Calculated properties

formula & system & theory & remark & result \\
\hline
α-cristobalite SiO2(101) with 4.9 single silanols per nm² & reaction O-Mo(NMe2)3* → O-Mo(NMe2)(NMeCH2)* + HNMe2 (hydrogen transfer between ligands; following O-H* + Mo(NMe2)4 → O-Mo(NMe2)3* + HNMe2; the grafted Mo is bonded to one O of the surface), 1.63 nm² cell & ωB97M-V//r2SCAN+rVV10 & not checked against measurements; a spin crossing wasn't calculated & forward activation energy 1.49 eV; reverse activation energy from the adsorbed products 1.18 eV; overall activation energy, largest rise from any state to a later one, with desorption included 1.49 eV \\
(001)-(2×1) surface of Si, clean away from the reaction site & reaction Br* + H* → HBr(g) (recombinative desorption) at the two atoms of one dimer (Si-Br and Si-H), surface supercell of 2.36 nm² & r2SCAN+rVV10 & this method missed its lab check on barriers; a lower path may exist; no saddle was found & forward activation energy 3.00 eV \\